Simulation summary

PBE gives Ga substituting for Si (site 1 of 5) in Ti4GeSi7 in C2 (14.3% Ga) a DOS within ~0.4 eV of EF of 0.450 states/eV per atom.
optB88-vdW gives LaIrSi3 in I4mm a DOS within ~0.4 eV of EF of 0.321 states/eV per atom.
WC predicts that the point defect C_{Si}⁰ in C1 Ge2 Si1 in P4̄m2, #115 (32-atom cell) has a DOS within ~0.4 eV of EF of 0.065 states/eV per atom.
PBE predicts that the (001) surface plane of As2 Co1 Ni1 in Pnnm, #58 (5.4 Å film) has a DOS within ~0.4 eV of EF of 0.825 states/eV per atom.
optB86b-vdW gives Hf1 Nb1 O4 in Pmmn, #59 (remark: doubtful) a DOS within ~0.4 eV of EF of 0.512 states/eV per atom.
PBEsol predicts that the point defect Sb_{Mo} (site 2 of 3) in a sheet of Mo3 Se8 Ta1 (1 in 9) has a DOS within ~0.4 eV of EF of 0.337 states/eV per atom.
PBE+D3(BJ) predicts that the point defect Cl_{S} (site 2 of 2) in S2 Ta1 in R3̄m, #166 (1 in 16) has a DOS within ~0.4 eV of EF of 0.460 states/eV per atom.
LDA gives Al2 Ni1 Pt1 in I4/mmm, #139 a DOS within ~0.4 eV of EF of 0.406 states/eV per atom.
r2SCAN predicts that Ge2 Ni3 Pd1 Si2 in Pm, #6 has a DOS within ~0.4 eV of EF of 0.285 states/eV per atom.
r2SCAN predicts that the point defect Ag_{Ni} (9-fold site) in Al5 Ni2 in P6₃/mmc, #194 (1 in 8) has a DOS within ~0.4 eV of EF of 0.310 states/eV per atom.
r²SCAN+D3(BJ)-ATM gives a neutral O vacancy (next to 6 Ce) in Ce2LaO3 in P-3m1 (24-atom cell) (remark: doubtful) a DOS within ~0.4 eV of EF of 1.107 states/eV per atom.
PBE gives the point defect Sr_{Ca} in Ba1 Ca1 Nb2 O6 in P4mm, #99 (1 in 4) a DOS within ~0.4 eV of EF of 0.275 states/eV per atom.
GFN1-xTB (tight binding) predicts that diamond-cubic Ge in Fd-3m has a DOS within ~0.4 eV of EF of 0.060 states/eV per atom and a largest normal-mode wavenumber at the simulation cell's Brillouin-zone center of 227.4 1/cm.
PBEsol gives the point defect Oᵢ⁰ in hcp Ag (36-atom cell) (remark: doubtful) a DOS within ~0.4 eV of EF of 0.295 states/eV per atom.
LDA predicts that the point defect V_{Cu}⁰ (6-fold site) in Ba2 Cu3 O8 Y1 in P4/mmm, #123 (28-atom cell) has a DOS within ~0.4 eV of EF of 0.687 states/eV per atom.
PBEsol predicts that Ge2 Pb1 Si1 in P4̄m2, #115 has a DOS within ~0.4 eV of EF of 0.118 states/eV per atom.